MgIn2P2 [P63/mmc], (10-10) surface, 10.2 Å film
functional: r2SCAN
E_vac − EF: 4.97 eV

I4 Ti1 Zr1, neutral point defect V(I) (site 2 of 4) in a sheet, calculated in a cell of 36 atoms
functional: HISS
ionisation energy: 4.65 eV

Ag1 Ba2 Cu1 F2 Te2 [No. 115], neutral point defect V(Te), calculated in a cell of 32 atoms
functional: DD-RSH-CAM
calculated largest energy gap near the Fermi level: 2.753 eV
calculated E_LUMO − E_HOMO: 2.753 eV

Nb1 Ru4 Ti3(1 1 0) [No. 123], d_slab = 8.7 Å
functional: PBEsol
E_vac − EF: 4.61 eV

C1 Mo1 N2 Nb3(1 0 0) [No. 71], d_slab = 4.4 Å
functional: HISS
remark: doubtful: it includes the strain energy of another functional's geometry
surface formation energy: 1.77 J m-2

Cd6ZnS7 [F222], Hg substituting for Cd (site 1 of 3), 1 in 12
functional: r²SCAN+SOC
substitution energy E_sub: 1.14 eV

Cd2 Mg2 Se3 Te1 [No. 5]
functional: HSE06
volume per atom: 29.2 Å³ per atom

Ba1 Cr1 S2 [No. 129]
functional: HSE06
magnetic moment per atom: 1.00 μ_B/atom

chalcopyrite AgInSe2 [No. 122], point defect Ta(Ag), 1/8 substitution
functional: r2SCAN
a-axis length: 6.185 angstrom
unit-cell edge length c: 11.94 angstrom
mean dopant-site bond length (CN = 4): 2.469 angstrom
volume change per atom: 1.665 %

VFePt2 [Pmmn]
functional: SevenNet-0 (machine-learned potential)
volume per atom: 14.1 Å³ per atom

As1 Ga4 N1 P2 [No. 156]
functional: HSE06
remark: doubtful: it includes the strain energy of another functional's geometry
formation energy per atom: -0.27 eV/atom

Co1 Cu1 O3 [No. 148]
functional: PBEsol+DMFT
maximum dynamically screened moment of a d shell in the paramagnetic state: 0.553 Bohr magnetons
largest instantaneous d-shell moment m_inst: 1.476 Bohr magnetons

Ag1 Bi1 Sr2(1 1 0) [No. 225], d_slab = 11.2 Å
functional: HSE12s
calculated minimum vertical band gap: 0.460 eV

RbFeS2 [C2/c], (001) surface, 4.8 Å film
functional: MACE-MPA-0 (machine-learned potential)
surface formation energy: 0.52 J m-2

SrRuCoAs2 [I-4m2], neutral Sr vacancy, 25-atom cell, from the pure elements
functional: PBEsol
ΔEf: 2.63 eV

CaCu4Zn2, (101) film, about 8 Å thick (on the ordered crystal's own axes), with Au for the outermost Cu
functional: HSE06
calculated band gap: 0.00 eV

Mg6Pt5Ag [P2/m]
functional: vdW-DF3-opt2
N(E) within ~0.4 eV of EF: 0.254 states/eV per atom

Br2 S2 Zr1 [No. 2], isolated sheet, 2L
functional: MGGAC
E_vac − E_CBM: 4.76 eV

Ir5 Sc6 [No. 71]
functional: BEEF-vdW
N(E) within ~0.4 eV of EF: 0.438 states/eV per atom

As1 Fe1 Ti1 [No. 189]
functional: r2SCAN
volume per atom: 13.3 Å³ per atom

Ag2 La2 Si1 Sn1 [No. 156]
functional: WC
N(E) within ~0.2 eV of EF: 0.208 states/eV per atom

NiAs-type TiSe, point defect Zn(Ti), 1/18 substitution
functional: PBEsol
substitution energy E_sub: 2.65 eV

Mg2Pt6B [P4/mmm], neutral Pt-on-Mg antisite, 36-atom cell
functional: r²SCAN+SOC
N(E) within ~0.4 eV of EF: 0.542 states/eV per atom

Mo3 Ni1 [No. 223], point defect Pd(Ni), 1/8 substitution
functional: PBEsol
substitution energy E_sub: 0.17 eV

B1 Ca1 Co4 Ga3 Sr1 [No. 5]
functional: HSE06
remark: doubtful: it includes the strain energy of another functional's geometry
mixing enthalpy with respect to F222 SrCaCo4Ga4 and F222 SrCaCo4B4: 11.11 meV per atom

Ca2Pd9Sb4 [P-3m1], Y substituting for Ca, 25% Y
functional: HSE06
N(E) within ~0.4 eV of EF: 0.375 states/eV per atom

Ga4 S1 Se3 [No. 12], neutral point defect Se(S), vs. pure elements, 32 atoms/cell
functional: PET-OMat-S (machine-learned potential)
remark: doubtful: it includes the strain energy of another functional's geometry
ΔEf: 0.19 eV

In1 La2 Mg1 N1 [No. 123], neutral point defect V(Mg), vs. pure elements, 30 atoms/cell
functional: HSE06
remark: doubtful: it includes the strain energy of another functional's geometry
ΔEf: 1.44 eV

U2N2Te [I4/mmm], (101) surface, 3.7 Å film
functional: PBEsol+SOC
magnetic moment per atom: 0.64 μ_B/atom

AgAlTe2 [I-42d], Pb substituting for Ag, 1 in 8
functional: r²SCAN+rVV10
remark: doubtful: it includes the strain energy of another functional's geometry
substitution energy E_sub: 1.85 eV

Ruddlesden-Popper Sr2TiO4 [No. 139], point defect Cd(Sr), 1/10 substitution
functional: PBEsol
a-axis length: 3.872 angstrom
unit-cell edge length c: 12.41 angstrom
mean dopant-site bond length (CN = 9): 2.668 angstrom
volume change per atom: -0.625 %

F1 Fr2 H3 Ni1 [No. 42]
functional: HSE06
remark: doubtful
hole effective mass (harmonic mean over directions): 6.846 m_e